First-principles data

Within vdW-DF2, the (10-11) surface of 4H-Ge [P63/mmc] (10.9 Å film, hydrogen-capped) is found to have a CBM depth below vacuum of 4.28 eV.

A 2D slab of SnGeSTe [Pm] (thickness of 2 layers) was studied in HISS (remark: doubtful), where its CBM depth below vacuum equals 4.71 eV.

a (0 1 0)-oriented PdRb2O2 surface [Immm] (film thickness 6.1 Å) was studied in HSE, where its CBM depth below vacuum equals 0.64 eV.

Within r2SCAN+D3(BJ), a (10-10)-oriented HgCdS2 surface [R-3m] (film thickness 5.9 Å) is found to have a CBM depth below vacuum of 4.02 eV.

Within HSE, a (10-10)-cut slab of Mo2VCsO8 (roughly 15 Å in thickness, outermost Mo sites occupied by W) is found to have a CBM depth below vacuum of 3.86 eV.

a (1 0 0)-oriented Zn2HgSSe2 surface [I-4m2] (film thickness 8.0 Å) was studied in r²SCAN, where its CBM depth below vacuum equals 4.22 eV.

a (0 0 1)-oriented CoAsTe surface [P213] (film thickness 14.8 Å) was studied in GGA-PBEsol, where its CBM depth below vacuum equals 4.64 eV.

Within HISS, a (11-20)-oriented RhCsSe2 surface [P-3m1] (film thickness 5.8 Å) is found to have a CBM depth below vacuum of 3.41 eV.

Within HSE, the (11-20) surface of PbSnSSe [R3m] (4.2 Å film) (remark: doubtful: the cells may differ in a second way, such as a distortion that only some of them made, so their differences needn't come from the stated change) is found to have a CBM depth below vacuum of 3.13 eV.

A 2D slab of MoSeTe [Imm2] (thickness of 2 layers) was studied in r2SCAN+rVV10+SOC, where its CBM depth below vacuum equals 4.03 eV.

a (0 0 1)-oriented alpha-cristobalite GeO2 surface [P41212] (film thickness 5.4 Å) was studied in HSE, where its CBM depth below vacuum equals 5.28 eV.

Within r2SCAN+D4, a (0 0 1)-oriented rutile MgF2 surface [P42/mnm] (film thickness 13.8 Å) is found to have a CBM depth below vacuum of 1.23 eV.

a (1 0 0)-oriented NaH3ZnO3 surface [P42bc] (film thickness 10.7 Å) was studied in r²SCAN, where its CBM depth below vacuum equals 2.53 eV.

a (1 1 0)-oriented ZnFrI3 surface [Cmc21] (film thickness 14.5 Å) was studied in GGA-PBEsol, where its CBM depth below vacuum equals 2.26 eV.

a (1 1 0)-oriented InGaAs2 surface [Pmc21] (film thickness 3.6 Å) was studied in sX-LDA, where its CBM depth below vacuum equals 3.68 eV.

a (1 0 0)-oriented NpOSe surface [P4/nmm] (film thickness 3.8 Å) was studied in PBEsol+U, where its CBM depth below vacuum equals 4.61 eV.

Within GGA-PBEsol, neutral zirconium on the hafnium site (site 2 of 4) in a sheet of ZrHf4Se8Te2 (30-atom simulation cell) (remark: doubtful: the cell may not be fully relaxed) is found to have a CBM depth below vacuum of 5.03 eV.

Within LDA+SOC, a (010)-cut slab of ZnBeSe2 (slab thickness ca. 8 Å, Miller indices {110} in the underlying cubic lattice, Te substitution at the outermost Se positions) is found to have a CBM depth below vacuum of 3.56 eV.

a (3 1 1)-oriented cubic CaF2 surface (film thickness 6.5 Å) was studied in HISS, where its CBM depth below vacuum equals 1.39 eV.

A 2D slab of ScOCl [Pmmn] (thickness of 2 layers) was studied in DFT-LDA, where its CBM depth below vacuum equals 4.37 eV.

Within vdW-DF2, a 2D slab of BiSbS3 [C2/m] (thickness of 2 layers) is found to have a CBM depth below vacuum of 5.54 eV.

A 2D slab of Sn3S4Se2 [C2/m] (thickness of 2 layers) was studied in r2SCAN+D3(BJ), where its CBM depth below vacuum equals 5.19 eV.

Within GGA-PBEsol, a neutral vacant sulfur site (next to 1 S) in a sheet of AsS2 (30-atom simulation cell) is found to have a CBM depth below vacuum of 3.86 eV.

A (10-10) film of Na3Ba3AsSb2 (about 7 Å thick (on the ordered crystal's own axes), with Ca for the outermost Ba) was studied in HSE, where its CBM depth below vacuum equals 3.23 eV.